Calculated properties

According to r2SCAN+rVV10, sphalerite-type Al₀.₇₅Sc₀.₂₅N with Gd occupying 16.7% of the cation sublattice (zero pressure, one Al₂₈Sc₁₂Gd₈N₄₈ SQS) has an effective coordination number of Al of 4.0, a mean bond length around Al of 1.924 Å, an effective coordination number of Sc of 4.0, a mean bond length around Sc of 2.079 Å, an effective coordination number of Gd of 4.0 and a mean bond length around Gd of 2.248 Å.

At the r2SCAN+rVV10 level, AlN (wurtzite), Y content 8.33% of cation sites ((0001) film, +3% epitaxial strain, one Al₄₄Y₄N₄₈ SQS supercell) shows an effective coordination number of Al of 4.0, a mean bond length around Al of 1.925 Å, an effective coordination number of Y of 4.3, a mean bond length around Y of 2.234 Å, an effective coordination number of N of 3.8 and a mean bond length around N of 1.934 Å.

According to r2SCAN+rVV10, B1-phase AlN with Dy occupying 4.17% of cation sites (zero pressure, one Al₄₆Dy₂N₄₈ SQS) has an effective coordination number of Al of 5.9, a mean bond length around Al of 2.032 Å, an effective coordination number of Dy of 6.0, a mean bond length around Dy of 2.212 Å, an effective coordination number of N of 5.9 and a mean bond length around N of 2.036 Å.

At the r2SCAN+rVV10 level, wurtzite AlN with Zr on 6.25% of the cation sites and compensating vacancies on 2.08% of the cation sites ((0001) film at +3% biaxial strain, one quasi-random Al44Zr3N48 cell) shows an effective coordination number of Al of 4.0, a mean bond length around Al of 1.919 Å, an effective coordination number of Zr of 4.1, a mean bond length around Zr of 2.090 Å, an effective coordination number of N of 3.9 and a mean bond length around N of 1.925 Å.

At the r2SCAN+rVV10 level, Mg/Hf co-doped rocksalt AlN with 12.5% Mg and 12.5% Hf on the cation sites (zero pressure, one Al₃₆Mg₆Hf₆N₄₈ SQS) shows an effective coordination number of Al of 5.8, a mean bond length around Al of 2.047 Å, an effective coordination number of Hf of 5.9, a mean bond length around Hf of 2.138 Å, an effective coordination number of Mg of 5.9 and a mean bond length around Mg of 2.138 Å.

According to r2SCAN+rVV10, layered hexagonal (held flat) Al0.75Sc0.25N with Ga on 33.3% of the cation sites (stress-free, one quasi-random Al20Ga16Sc12N48 cell) has an effective coordination number of Al of 4.4, a mean bond length around Al of 1.965 Å, an effective coordination number of Ga of 4.3, a mean bond length around Ga of 1.998 Å, an effective coordination number of Sc of 4.8 and a mean bond length around Sc of 2.113 Å.

At the r2SCAN+rVV10 level, rock salt Al0.75Sc0.25N with Lu on 8.33% of the cation sites (stress-free, one quasi-random Al32Sc12Lu4N48 cell) shows an effective coordination number of Al of 5.8, a mean bond length around Al of 2.075 Å, an effective coordination number of Sc of 5.9, a mean bond length around Sc of 2.170 Å, an effective coordination number of Lu of 5.9 and a mean bond length around Lu of 2.219 Å.

According to r2SCAN+rVV10, Al₀.₆₇Sc₀.₃₃N (wurtzite), B content 8.33% of cation sites ((0001) film, -2% epitaxial strain, one Al₂₈Sc₁₆B₄N₄₈ SQS supercell) has an effective coordination number of Al of 4.0, a mean bond length around Al of 1.887 Å, an effective coordination number of Sc of 4.0, a mean bond length around Sc of 2.070 Å, an effective coordination number of B of 2.9 and a mean bond length around B of 1.501 Å.

According to r2SCAN+rVV10, polar orthorhombic Hf₀.₅Zr₀.₅O₂ (space group 29) with cation-site Al at 6.25% and compensating O vacancies on 1.56% of the O sublattice ((001) film, -2% epitaxial strain, one Hf₁₅Zr₁₅Al₂O₆₃ SQS supercell) has an effective coordination number of Al of 5.2, a mean bond length around Al of 1.909 Å, an effective coordination number of Hf of 6.7, a mean bond length around Hf of 2.115 Å, an effective coordination number of Zr of 6.6 and a mean bond length around Zr of 2.122 Å.

According to r2SCAN+rVV10, zinc blende Al0.75Sc0.25N with Lu on 12.5% of the cation sites (stress-free, one quasi-random Al30Sc12Lu6N48 cell) has an effective coordination number of Al of 4.0, a mean bond length around Al of 1.917 Å, an effective coordination number of Sc of 4.0, a mean bond length around Sc of 2.077 Å, an effective coordination number of Lu of 4.0 and a mean bond length around Lu of 2.154 Å.

According to r2SCAN+rVV10, Mg/Zr co-doped rocksalt AlN with 4.17% Mg and 4.17% Zr on the cation sites (zero pressure, one Al₄₄Mg₂Zr₂N₄₈ SQS) has an effective coordination number of Al of 5.9, a mean bond length around Al of 2.028 Å, an effective coordination number of Zr of 6.0, a mean bond length around Zr of 2.134 Å, an effective coordination number of Mg of 6.0 and a mean bond length around Mg of 2.122 Å.

At the r2SCAN+rVV10 level, B1-phase Al₀.₈₃Sc₀.₁₇N with Lu occupying 12.5% of cation sites (zero pressure, one Al₃₄Sc₈Lu₆N₄₈ SQS) shows an effective coordination number of Al of 5.7, a mean bond length around Al of 2.065 Å, an effective coordination number of Sc of 5.9, a mean bond length around Sc of 2.172 Å, an effective coordination number of Lu of 5.9 and a mean bond length around Lu of 2.225 Å.

According to r2SCAN+rVV10, rock salt AlN with Sc on 12.5% of the cation sites (stress-free, one quasi-random Al42Sc6N48 cell) has an effective coordination number of Al of 5.9, a mean bond length around Al of 2.037 Å, an effective coordination number of Sc of 6.0, a mean bond length around Sc of 2.133 Å, an effective coordination number of N of 5.9 and a mean bond length around N of 2.047 Å.

According to r2SCAN+rVV10, sphalerite-type AlN with B occupying 20.8% of the cation sublattice (zero pressure, one Al₃₈B₁₀N₄₈ SQS) has an effective coordination number of Al of 4.0, a mean bond length around Al of 1.874 Å, an effective coordination number of B of 3.8, a mean bond length around B of 1.641 Å, an effective coordination number of N of 3.6 and a mean bond length around N of 1.795 Å.

According to r2SCAN+rVV10, anatase TiO2 with 1 Al for Ti and 1 Ta for Ti in 16 formula units (lowest arrangement found, stress-free, space group Pmm2) (remark: not checked against measurements) has an effective coordination number of Al of 6, a largest deviation of Al from its ideal lattice site of 0.01 Å, a mean bond distance around Ta of 1.968 Å, a minimum first-shell bond length R_min of Ta of 1.952 Å, an effective coordination number of Ta of 6 and a largest deviation of Ta from its ideal lattice site of 0.01 Å.

At the r2SCAN+rVV10 level, B-doped AlN in the planar-constrained layered hexagonal phase (8.33% overall cation substitution, dopants only in every other (0001) plane) (Al₄₄B₄N₄₈ supercell, zero stress) shows an effective coordination number of Al of 4.4, a mean bond length around Al of 1.929 Å, an effective coordination number of B of 3.2, a mean bond length around B of 1.561 Å, an effective coordination number of N of 3.9 and a mean bond length around N of 1.853 Å.

According to r2SCAN+rVV10, B1-phase Al₀.₈₃Sc₀.₁₇N with Y occupying 16.7% of cation sites (zero pressure, one Al₃₂Sc₈Y₈N₄₈ SQS) has an effective coordination number of Al of 5.5, a mean bond length around Al of 2.067 Å, an effective coordination number of Sc of 5.8, a mean bond length around Sc of 2.192 Å, an effective coordination number of Y of 5.8 and a mean bond length around Y of 2.287 Å.

At the r2SCAN+rVV10 level, Al₀.₇₅Sc₀.₂₅N (wurtzite), Ga content 16.7% of cation sites ((0001) film, 0% epitaxial strain, one Al₂₈Sc₁₂Ga₈N₄₈ SQS supercell) shows an effective coordination number of Al of 4.0, a mean bond length around Al of 1.901 Å, an effective coordination number of Ga of 4.0, a mean bond length around Ga of 1.957 Å, an effective coordination number of Sc of 4.0 and a mean bond length around Sc of 2.073 Å.

At the r2SCAN+rVV10 level, B and Lu co-doped wurtzite AlN (8.33% and 8.33% of cation sites, respectively) (zero pressure, one Al₄₀B₄Lu₄N₄₈ SQS) shows an effective coordination number of Al of 4.0, a mean bond length around Al of 1.894 Å, an effective coordination number of B of 3.6, a mean bond length around B of 1.627 Å, an effective coordination number of Lu of 4.0 and a mean bond length around Lu of 2.119 Å.

At the r2SCAN+rVV10 level, layered hexagonal AlN doped with 8.33 cat% La, held flat (film constrained in plane to the (0001) net of the wurtzite phase, equibiaxial strain -2%, alloy modeled by one Al₄₄La₄N₄₈ SQS) shows an effective coordination number of Al of 3.4, a mean bond length around Al of 1.817 Å, an effective coordination number of La of 3.2, a mean bond length around La of 2.239 Å, an effective coordination number of N of 3.2 and a mean bond length around N of 1.817 Å.

According to r2SCAN+rVV10, Sc-doped AlN in the planar-constrained layered hexagonal phase (16.7% overall cation substitution, dopants only in every other (0001) plane) (Al₄₀Sc₈N₄₈ supercell, zero stress) has an effective coordination number of Al of 4.6, a mean bond length around Al of 1.966 Å, an effective coordination number of Sc of 4.9, a mean bond length around Sc of 2.075 Å, an effective coordination number of N of 4.6 and a mean bond length around N of 1.981 Å.

According to r2SCAN+rVV10, Al-substituted m-phase HfO₂ (P21/c) with an Al cation fraction of 6.25% and a compensating O-vacancy fraction of 1.56% (+2% biaxial strain relative to the polar phase's (001) plane, lowest-energy orientation for this phase, one Hf₃₀Al₂O₆₃ SQS cell) has an effective coordination number of Al of 5.1, a mean bond length around Al of 1.919 Å, an effective coordination number of Hf of 6.5, a mean bond length around Hf of 2.117 Å, an effective coordination number of O of 3.3 and a mean bond length around O of 2.105 Å.

At the r2SCAN+rVV10 level, layered hexagonal (held flat) Al0.83Sc0.17N with In on 16.7% of the cation sites (stress-free, one quasi-random Al32Sc8In8N48 cell) shows an effective coordination number of Al of 4.3, a mean bond length around Al of 1.966 Å, an effective coordination number of In of 4.8, a mean bond length around In of 2.164 Å, an effective coordination number of Sc of 4.8 and a mean bond length around Sc of 2.107 Å.

According to r2SCAN+rVV10, rock salt AlN with Zn on 8.33% of the cation sites and Ti on 8.33% of the cation sites (stress-free, one quasi-random Al40Zn4Ti4N48 cell) has an effective coordination number of Al of 5.9, a mean bond length around Al of 2.028 Å, an effective coordination number of Ti of 5.9, a mean bond length around Ti of 2.046 Å, an effective coordination number of Zn of 6.0 and a mean bond length around Zn of 2.127 Å.

According to r2SCAN+rVV10, PrAlO₃ with the perovskite structure (fully optimized at 0 GPa, R3̄c space group) (remark: not checked against measurements) has an effective coordination number of Al of 6, a largest deviation of Al from its ideal lattice site of 0.00 Å and a largest deviation of O from its ideal lattice site of 0.22 Å.

At the r2SCAN+rVV10 level, wurtzite Al₀.₆₇Sc₀.₃₃N with 4.17% Mg on the cation sublattice and 4.17% O on the anion sublattice (zero pressure, one Al₃₀Sc₁₆Mg₂N₄₆O₂ SQS) shows an effective coordination number of Al of 4.0, a mean bond length around Al of 1.905 Å, an effective coordination number of Sc of 4.0, a mean bond length around Sc of 2.074 Å, an effective coordination number of Mg of 4.0 and a mean bond length around Mg of 2.059 Å.

According to r2SCAN+rVV10, rock salt Al0.83Sc0.17N with Y on 8.33% of the cation sites (stress-free, one quasi-random Al36Sc8Y4N48 cell) has an effective coordination number of Al of 5.8, a mean bond length around Al of 2.064 Å, an effective coordination number of Sc of 5.8, a mean bond length around Sc of 2.163 Å, an effective coordination number of Y of 5.9 and a mean bond length around Y of 2.252 Å.

At the r2SCAN+rVV10 level, layered hexagonal Al₀.₆₇Sc₀.₃₃N (layers constrained to be planar) co-doped with 2.08% Be on the cation sublattice and 2.08% O on the anion sublattice (zero pressure, one Al₃₁Sc₁₆BeN₄₇O SQS) shows an effective coordination number of Al of 4.6, a mean bond length around Al of 1.974 Å, an effective coordination number of Sc of 4.8, a mean bond length around Sc of 2.105 Å, an effective coordination number of Be of 2.0 and a mean bond length around Be of 1.693 Å.

At the r2SCAN+rVV10 level, Al₀.₆₇Sc₀.₃₃N (wurtzite), La content 16.7% of cation sites ((0001) film, -3% epitaxial strain, one Al₂₄Sc₁₆La₈N₄₈ SQS supercell) shows an effective coordination number of Al of 4.0, a mean bond length around Al of 1.911 Å, an effective coordination number of Sc of 4.0, a mean bond length around Sc of 2.090 Å, an effective coordination number of La of 4.0 and a mean bond length around La of 2.347 Å.

According to r2SCAN+rVV10, NaCl-type Al₀.₇₅Sc₀.₂₅N with beryllium substituting for 18.8% of the cations and charge-balancing vacancies at 6.25% of the nitrogen positions (zero pressure, one Al₂₇Sc₁₂Be₉N₄₅ SQS) has an effective coordination number of Al of 5.6, a mean bond length around Al of 2.032 Å, an effective coordination number of Sc of 5.3, a mean bond length around Sc of 2.142 Å, an effective coordination number of Be of 3.1 and a mean bond length around Be of 1.740 Å.

According to r2SCAN+rVV10, wurtzite AlN with In on 16.7% of the cation sites, with the dopants filling adjacent basal planes in turn (stress-free, Al40In8N48 cell) has an effective coordination number of Al of 4.0, a mean bond length around Al of 1.906 Å, an effective coordination number of In of 4.0, a mean bond length around In of 2.088 Å, an effective coordination number of N of 3.9 and a mean bond length around N of 1.924 Å.

At the r2SCAN+rVV10 level, B1-phase Al₀.₈₃Sc₀.₁₇N with Lu occupying 4.17% of cation sites (zero pressure, one Al₃₈Sc₈Lu₂N₄₈ SQS) shows an effective coordination number of Al of 5.9, a mean bond length around Al of 2.057 Å, an effective coordination number of Sc of 5.9, a mean bond length around Sc of 2.145 Å, an effective coordination number of Lu of 5.9 and a mean bond length around Lu of 2.179 Å.